Calculated properties

crystal	space group	system	method	remark	result
Al3Ti4	P6/mmm	-	HSEsol	-	near-Fermi-level density of states (DOS, window half-width ≈ 0.2 eV) 0.408 states/eV per atom
β-Sn	I41/amd	+1% uniaxial strain along [001], other dimensions held	LDA	-	near-Fermi-level density of states (DOS, window half-width ≈ 0.2 eV) 0.494 states/eV per atom; average band velocity magnitude at E_F 12.21 10⁵ m/s; elastic strain energy 0.690 meV/atom; σ (uniaxial, tension positive) 0.974 GPa
TaV5	Cmmm	-	PBEsol+SOC	-	near-Fermi-level density of states (DOS, window half-width ≈ 0.2 eV) 1.629 states/eV per atom
HfCoNiSi3	R3m	+1% biaxial strain in the (0001) plane, other dimensions held	LDA	-	near-Fermi-level density of states (DOS, window half-width ≈ 0.2 eV) 0.364 states/eV per atom; elastic strain energy 3.274 meV/atom; avg. in-plane stress (+ = tension) 3.808 GPa
ZrCoNiSi2	I-4m2	+2% uniaxial strain along [001]	AM05	-	near-Fermi-level density of states (DOS, window half-width ≈ 0.2 eV) 0.764 states/eV per atom; maximum local spin moment 0.000 μB; elastic strain energy 3.050 meV/atom; σ (uniaxial, tension positive) 3.932 GPa
WTaSi2	P-6m2	on the lattice of WMoSi2	HSE06	-	near-Fermi-level density of states (DOS, window half-width ≈ 0.2 eV) 0.426 states/eV per atom; average band velocity magnitude at E_F 5.646 10⁵ m/s
MoPtTaZn	Pmmm	-	r²SCAN+SOC	-	near-Fermi-level density of states (DOS, window half-width ≈ 0.2 eV) 0.716 states/eV per atom; average band velocity magnitude at E_F 3.838 10⁵ m/s
F6K3Zn	P-1	(001) in-plane biaxial strain of -1.5%	HSE06	doubtful: a missing or small moment may come from starting with too little spin, or none	near-Fermi-level density of states (DOS, window half-width ≈ 0.2 eV) 0.546 states/eV per atom
CaLaRhCu	Amm2	-	optB88-vdW	-	near-Fermi-level density of states (DOS, window half-width ≈ 0.2 eV) 0.615 states/eV per atom; average band velocity magnitude at E_F 3.972 10⁵ m/s
Ag3Pd	I4/mmm	at the lattice parameters of Ag3Cu	LDA (VWN)	-	near-Fermi-level density of states (DOS, window half-width ≈ 0.2 eV) 0.294 states/eV per atom; average band velocity magnitude at E_F 10.25 10⁵ m/s
GePb2Sn	P3m1	-	LDA	-	near-Fermi-level density of states (DOS, window half-width ≈ 0.2 eV) 0.135 states/eV per atom
HfSe2TaTe2	P-3m1	-	SCAN+rVV10	-	near-Fermi-level density of states (DOS, window half-width ≈ 0.2 eV) 0.438 states/eV per atom
Al2GaGe2RuSc3	Amm2	-	r2SCAN	-	near-Fermi-level density of states (DOS, window half-width ≈ 0.2 eV) 0.227 states/eV per atom
orthorhombic PtSi	-	[010]–[100] shear strain: +2.25%	PBEsol	-	near-Fermi-level density of states (DOS, window half-width ≈ 0.2 eV) 0.236 states/eV per atom; elastic strain energy 1.433 meV/atom; shear stress σ_s 1.345 GPa
Ir2ZnGe	Fm-3m	on the lattice of Ni2ZnGe	SOGGA	-	near-Fermi-level density of states (DOS, window half-width ≈ 0.2 eV) 0.351 states/eV per atom; average band velocity magnitude at E_F 4.162 10⁵ m/s; Drude plasma energy ħω_p averaged over directions 5.500 eV; bulk resistivity × MFP, directional mean 14.89 10⁻¹⁶ Ω m²
Ir4SrY	F-43m	-	HSE06	-	near-Fermi-level density of states (DOS, window half-width ≈ 0.2 eV) 0.694 states/eV per atom; Voigt–Reuss–Hill shear modulus 65.94 GPa; VRH Young's modulus 177.3 GPa; elastic stiffness constant C11 253.3 GPa; elastic stiffness constant C12 158.0 GPa; elastic stiffness constant C44 82.02 GPa
MgZrRuAg	P4mm	-	LDA	-	near-Fermi-level density of states (DOS, window half-width ≈ 0.2 eV) 0.558 states/eV per atom; average band velocity magnitude at E_F 4.039 10⁵ m/s
V2MoSi2	P4/mbm	-	optB86b-vdW	doubtful: the average over energy may be far from the value at the Fermi level itself, and can even change the other way	near-Fermi-level density of states (DOS, window half-width ≈ 0.2 eV) 0.867 states/eV per atom
V2Ru	P-3m1	-	r2SCAN	-	near-Fermi-level density of states (DOS, window half-width ≈ 0.2 eV) 0.510 states/eV per atom
MnPt5	Cmmm	(010) in-plane biaxial strain of -2%	r²SCAN+rVV10	-	near-Fermi-level density of states (DOS, window half-width ≈ 0.2 eV) 0.734 states/eV per atom; spin polarization P close to the Fermi level 20.90 %; maximum local spin moment 4.140 μB
Al2LaPt2Sc	P-3m1	under 12 GPa pressure	BLYP	-	near-Fermi-level density of states (DOS, window half-width ≈ 0.2 eV) 0.622 states/eV per atom
Se3Ti	Cmcm	at the lattice parameters of TiS3	MVS	-	near-Fermi-level density of states (DOS, window half-width ≈ 0.2 eV) 0.215 states/eV per atom
Al2In2La	I4/mmm	-	PBEsol	-	near-Fermi-level density of states (DOS, window half-width ≈ 0.2 eV) 0.517 states/eV per atom; Drude plasma energy ħω_p averaged over directions 4.907 eV; basal-plane Drude plasma energy ħω_p 4.706 eV; ħω_p,c 5.285 eV; bulk resistivity × MFP, directional mean 14.05 10⁻¹⁶ Ω m²; basal-plane ρλ 15.57 10⁻¹⁶ Ω m²
CaZnIn	C2/m	-	PBEsol	-	near-Fermi-level density of states (DOS, window half-width ≈ 0.2 eV) 0.390 states/eV per atom; Drude plasma energy ħω_p averaged over directions 4.151 eV; bulk resistivity × MFP, directional mean 19.30 10⁻¹⁶ Ω m²